Computed values

## first transition state in the aqueous cleavage of the Si-O bond of SiF3-OGa(OH)2(H2O) (a cluster model of a silicate of Ga) by water (helped by H3PO4), 3 further explicit waters, etchant at 1 mol/L, associative path; at this point: Si-O forms
B3LYP-D4/C-PCM results
silicon–oxygen separation along the bond to the leaving group: 1.590 angstrom
imaginary frequency magnitude: 140 cm-1
r(Si–O, forming): 2.278 angstrom
angle between the forming bond and the leaving-group bond: 88 degrees

## AlH3(N(CH3)3) adsorbed on Al/Ru-terminated RuAl(110)
detailed balance with unit sticking on optB88-vdW//rev-vdW-DF2 results
remark: the same calculation in rev-vdW-DF2 missed its lab check on binding energies
log10 of the thermal desorption rate constant k_des in s⁻¹ at 200 °C: -20.4
log10 of the thermal desorption rate constant k_des in s⁻¹ at 300 °C: -13.9
log10 of the thermal desorption rate constant k_des in s⁻¹ at 400 °C: -9.4

## MgO (magnesium oxide), Mg-site Ni, charge +2, atom: O with 1 Ni at 1.93 Å and 5 Mg at 2.12 to 2.35 Å, 1.9 Å from the defect
r²SCAN results
ground-state Bader charge of O: -1.39 e
defect-induced change in the Bader charge on oxygen: 0.28 e

## fluorinated monoclinic HfO2(001), 7.6 nm⁻² bridging F, then 0.9 nm⁻² O swapped for 2 F each, recoil ejection of HfF3 from the surface, HfF3 kicked as a unit along the outward surface normal, shared ligands included, bound by 4 Hf-O and 3 F-Hf bonds, Hf 2.30 Å below the topmost atom, 1.06 nm² supercell, T = 0 K
PBEsol on r2SCAN geometries results
remark: not checked against measurements
E_removal (neutral HfF3 to infinite separation, unrelaxed): 15.25 eV

## Ga_Si defect near the interface between amorphous SiO2 and the amorphous InGaZnO4 beneath it, d = 1.8 Å from interface 2 into a-SiO2, local coordination 4 × O
HSE06 results
remark: one site in one model; shallow levels aren't counted
stable defect charge at E_F − E_V = 0, with E_V that of a-InGaZnO4: 1 e
most stable charge state when E_F lies at the CBM of a-InGaZnO4: -1 e

## In_2/NH-TiN(111) (full NH layer on the next N sites), most favorable stacked or standing-up configuration
r2SCAN+rVV10 results
remark: the heaped form may be barely stable, or a saddle; an idealized termination
minimum In–In distance within the cluster: 3.01 angstrom
shortest distance to a surface N atom: 2.26 angstrom
Bader charge transfer from the cluster to the support (positive when the cluster loses electrons): 0.76 e
μ_spin(cluster), Hirshfeld: 0.6 Bohr magnetons
energy to detach the cluster from the support with its shape held frozen (positive if bound): 1.45 eV

## the gas-phase dissociative electron attachment e⁻ + ScH(NMe2)2 → ScH(NMe2) + NMe2⁻
B2GP-PLYP-D3(BJ)//ωB97X-D3(BJ) results
remark: not checked against measurements
0 K thermochemical threshold energy: 3.47 eV

## low-cristobalite SiO2(101) (single-silanol coverage: 4.9 nm⁻²), band of the Si-O stretch of OH bonded to Hf and Si (one mode per cell) at the reacting site before the step O-HfI3* + H2S → O-HfI2(SH)* + HI (earlier: HfI4 binds at O-H and loses I as HI), 1.6 nm² supercell
r2SCAN+rVV10 results
remark: not checked against measurements; less sure, as it couples to atoms that were held
IR intensity per cell with the field normal to the surface: 49 km/mol

## gas-phase dissociative ionization e⁻ + YCl2(NEt2) → YCl2⁺ + NEt2 + 2 e⁻
ωB97M-V//ωB97X-D3(BJ) results
remark: not checked against measurements
0 K thermochemical threshold energy: 10.40 eV

## tetragonal IrO2 (iridium oxide) (space group P4_2/mnm, #136), interstitial I atom, 1 bar I2 atmosphere, in the absence of compound formation
r²SCAN results
remark: not checked against measurements; the small cell strains the interstitial, raising its energy
log10 of the iodine solubility (atoms per host atom) at 100 °C: -122.1
log10 of the iodine solubility (atoms per host atom) at 400 °C: -70.0
log10 of the iodine solubility (atoms per host atom) at 800 °C: -45.8

## α-Al2O3 (space group R-3c), C on Al's site next to Y on Al's site, charge 0, spin 1/2, about C1 symmetry, nucleus: Al with 6 O at 1.78 to 2.18 Å, 3.16 Å from the atom with the most spin, mean of 2 alike
PBEsol on HSE06 geometries results
net spin within the atom's Voronoi cell: 0.009 electrons

## amorphous InZnO_x (In/Zn = 1/5), O atom (bonded to 2 In and 2 Zn; 3.73 Å from the defect) at interstitial H (charge -1; as a hydroxyl; nearest metals Zn at 2.4 Å, Zn at 2.4 Å, Zn at 2.5 Å, Zn at 2.6 Å and Zn at 2.6 Å)
r²SCAN results
remark: such values missed their lab check; a learned potential made the glass; it may ionize in a larger cell; metals trap two of the electrons, and in HSE06 such forms are almost never as stable as charge +1; includes a lasting rearrangement of the glass
oxygen-17 quadrupolar coupling C_Q: 2.82 MHz
asymmetry η_Q of the quadrupole coupling tensor: 0.58

## hexagonal NbB2 (niobium boride) (space group P6/mmm, #191), interstitial Na atom
optB86b-vdW on r2SCAN geometries results
remark: not checked against measurements; it pushes an atom of B off its site
Na defect formation energy (reference: elemental bulk Na): 11.30 eV

## cyclo[C(CH2CH3)(SiCl2)CHCHCHCH]* → cyclo[C(CH2CH3)(SiCl)CHCHCHCH]* + Cl* on the Ni/Si-terminated NiSi(010) surface (axes b < a < c)
RPBE//rev-vdW-DF2 results
remark: not checked against measurements; may include a sideways shift of the top layer, which this method favours
ΔE_rxn (species adsorbed separately): -0.12 eV

## gas-phase ligand exchange between SiH(CH3)2(N(CH3)2) and SiH4 to give SiH2(CH3)(N(CH3)2) and SiH3CH3
ωB97X-D3(BJ) results
entropy of reaction at 298 K and 1 bar: 10.1 J/(mol K)
reaction zero-point energy change ΔE_ZPE: 3.0 kJ/mol

## Cl adsorbed on clean In0.5Ga0.5As(110), coverage 11.0 nm⁻², surface unit cell of 1.46 nm²
r2SCAN+rVV10 results
remark: a rebuilt layer, which a real surface needn't reach; the alloy is an ordered stand-in
mean net atomic charge (Bader) before modification, surface In that gains 1 added Cl neighbors: 0.79 e
mean QTAIM (Bader) atomic charge of surface In in the modified surface, 1 added Cl attached: 1.01 e
⟨d(In–As)⟩ of the intact back bonds before modification for surface In bonded to 1 of the added Cl atoms: 2.637 angstrom
post-modification average In–As back-bond distance (unbroken bonds) at surface In sites with 1 added Cl: 2.631 angstrom